With DFT (LDA), we obtain for monoclinic Pb₂Sn₂SSe₃ [Pm] (at 2 GPa) (remark: doubtful) an electron effective mass m* of 0.17 m_0.

With DFT (LDA), we obtain for rhombohedral Bi₃SbS₃Te₃ [R3m] (+2% uniaxial strain along [1-100]) an atomic volume of 28.3 Å^3/atom.

Calculations on orthorhombic Ta₃ZrSi₄ [Pmm2] with DFT-PBE yield a mean density of states in a window of roughly ±0.2 eV centred on EF of 0.466 states/eV per atom.

Calculations on tetragonal TiSi₂C₃ [I4̄m2] with DFT (r2SCAN) yield a bulk modulus B of 203 GPa.

Calculations on monoclinic SrBaSb₄O₁₂ [P2/m] with DFT-PBEsol yield a unit cell dimension a of 5.305 Å, a b lattice parameter of 9.192 Å, a length of lattice vector c of 5.583 Å, a density ρ of 5.513 g cm⁻³, a mean NN distance of 2.066 Å and an interaxial angle β in the conventional cell of 90.06 deg.

With DFT (LDA), we obtain for an ultrathin sheet of MoSnSe₄ a mean density of states in a window of roughly ±0.2 eV centred on EF of 0.354 states/eV per atom.

Calculations on Ge3C [P2/m] (+2.4% biaxial strain in the (001) plane) with DFT (r2SCAN) yield a computed band gap Eg of 0.00 eV.

Calculations on monoclinic ScSb₃Se₃Te₃ [Cm] with optB88-vdW yield an atomic volume of 30.6 Å^3/atom.

With PBE+D3(BJ), we obtain for orthorhombic SnCdO₃ [Pca2₁] (remark: doubtful: it includes the strain energy of another functional's geometry) an E_f of -1.41 eV per atom.

Calculations on monoclinic TaLuO₄ [P2/c] with HSE06@PBE yield a computed band gap Eg of 6.30 eV.

Calculations on Pb3HfZrSnO9 [P3m1] with DFT-PBEsol yield a computed min. direct gap of 2.977 eV.

Calculations on trigonal Cd₂SeTe [P3m1] with PET-OMat-S (machine-learned potential) yield an atomic volume of 33.1 Å^3/atom.

Calculations on AlB2-type YSi₂ (+3% biaxial strain in the (0001) plane, other dimensions held) with DFT-PBEsol (remark: without LO-TO splitting) yield an ω_max(Γ) of 348 cm^-1.

With DFT-PBEsol, we obtain for CeRhHg2In3 [P-4m2] a density ρ of 10.30 g cm⁻³, a mean NN distance of 2.855 Å, a unit cell dimension a of 4.642 Å, a length of lattice vector c of 7.398 Å and a Hg-site bond length averaged over the 11 nearest neighbours of 3.118 Å.

With DFT-PBEsol, we obtain for rhombohedral Zn₃Cd₂S₅ [R3m] (-1% biaxial strain in the (11-20) plane) an electron effective mass m* of 0.15 m_0.

With r²SCAN+rVV10, we obtain for CdI2-type HfSe₂ (-3% biaxial strain in the (0001) plane) a strain energy per atom of 23.04 meV/atom and an average of the two in-plane principal stresses (tension taken as positive) of -5.051 GPa.

Calculations on Y2NF2Br [P-6m2] with DFT (LDA) yield an atomic volume of 16.8 Å^3/atom.

Calculations on trigonal GaInS₂ [P3̄m1] (+0.75% biaxial strain in the (0001) plane) with PBE+D3(BJ) yield a unit cell dimension a of 3.751 Å, a length of lattice vector c of 15.80 Å, a density ρ of 4.289 g cm⁻³, a mean NN distance of 2.449 Å, a shortest bond length from Ga to its first coordination sphere of 2.394 Å and a longest Ga–neighbour distance in the first coordination sphere of 2.627 Å.

With PBE+D3(BJ), we obtain for monoclinic In₃Se₂S [Cm] a hole conductivity effective mass (directional harmonic mean) of 0.151 m_0.

Calculations on orthorhombic CoZrH₃ [Cmcm] with MACE-MPA-0 (machine-learned potential) yield an E_f of -0.47 eV per atom.

Calculations on wurtzite CuCl [P63mc] with PBE+D3 yield a lowest optical phonon frequency at Γ (imaginary shown as negative) of 36.86 cm^-1.

With DFT-PBEsol, we obtain for MgSiN2 [R-3m] an E_f of -1.26 eV per atom.

With DFT-PBEsol, we obtain for cubic LuH₂ (+1.5% biaxial strain in the (110) plane, other dimensions held) a mean density of states in a window of roughly ±0.2 eV centred on EF of 0.196 states/eV per atom, a Fermi velocity averaged over the Fermi surface of 7.123 10⁵ m/s, a strain energy per atom of 3.350 meV/atom and an average of the two in-plane principal stresses (tension taken as positive) of 3.410 GPa.

With GW (G₀W₀@PBE), we obtain for rhombohedral Ru₄Ge₃Si [R3] (-1.5% biaxial strain in the (0001) plane) (remark: doubtful: the step to a band edge, which was taken from another method's bands, may not hold here) a computed band gap Eg of 0.23 eV.